First-principles data

InGaZnO4 (amorphous, low density, 4.75 g/cm³), Ga atom (neighbours O at 1.82, 1.84, 1.97 and 2.02 Å; H at 1.95 Å; nearest metal Zn at 2.89 Å; 1.95 Å from the defect) at interstitial H (charge 0; as H on metal; nearest metals Zn at 1.7 Å, Ga at 2.0 Å, Zn at 3.3 Å, Zn at 3.7 Å and In at 3.7 Å) by HSE06 on r2SCAN geometries (remark: a learned potential made the glass; the structure isn't a minimum in HSE06; this form is never the stable one in HSE06) -> s-orbital spin population in the atom's PAW sphere -0.007 electrons, l = 1 projected spin population in the atom's PAW augmentation sphere 0.000 electrons, local d spin magnetization in the PAW sphere 0.014 electrons